Calculated properties

We ran PET-OMat-S (machine-learned potential) on tungsten mononitride [P6_3/mmc, no. 194] and found that its relative energy vs. the Cm polymorph is 153.9 meV per atom.